{"compound": "NaSr2Pd2", "space_group": "Immm", "system": "(001) surface", "method": "r²SCAN", "E_vac − EF [eV]": 2.5}
{"compound": "TiCl2F2", "space_group": "I4/mmm", "method": "HSE06", "computed direct gap Eg^dir [eV]": 2.60}
{"compound": "rhodium copper arsenide (RhCuAs)", "space_group": "P4/nmm", "method": "r²SCAN", "ΔHf [eV/atom]": -0.2}
{"compound": "Cu2HfCl6", "space_group": "P-3", "method": "rev-vdW-DF2", "magnetic moment [Bohr magnetons per atom]": 0.0}
{"compound": "CsCl-type IrGa", "method": "r²SCAN", "compression modulus [GPa]": 246}
{"compound": "potassium platinum antimonide (KPtSb)", "space_group": "P63/mmc", "method": "r²SCAN+rVV10", "ΔHf [eV/atom]": -0.4}
{"compound": "thallium lutetium sulfide (TlLuS2)", "space_group": "R-3m", "method": "r²SCAN+rVV10", "density [g/cm^3]": 7.49, "energy above the lowest-energy combination of other phases [meV atom⁻¹]": -44, "E_coh per atom [eV/atom]": 4.96}
{"compound": "intermetallic Ti3Cd2", "space_group": "P-3m1", "method": "the learned potential PET-MAD, at its own relaxed structure and not DFT's", "equilibrium volume predicted by a machine-learned interatomic potential [Å^3/atom]": 18.67, "ML-potential energy of formation for structures optimised with the same potential [eV/atom]": 0.016, "MLIP energy above competing phases (MLIP-relaxed structures) [meV atom⁻¹]": 108}
{"compound": "PbBiVO5", "space_group": "C2/m", "method": "HSE06", "computed direct gap Eg^dir [eV]": 3.82}
{"compound": "cobalt hafnium germanide (Co2HfGe)", "space_group": "Fm-3m", "system": "pair: Ge Hf", "method": "PET-OMATPES, in a cluster expansion on structures that the potential relaxed and DFT didn't", "remark": "or higher", "critical temperature for disordering predicted by a machine-learned interatomic potential's cluster expansion [K]": 4000, "complete disordering temperature (MLIP-based cluster expansion) [K]": 4000}
{"compound": "intermetallic CaHf2Pt2", "space_group": "I4/mmm", "system": "NM calculation", "method": "r²SCAN", "mean atomic volume [Å^3/atom]": 20}
{"compound": "intermetallic IrIn2", "space_group": "Fm-3m", "method": "PBE", "ΔHf [eV/atom]": -0.1}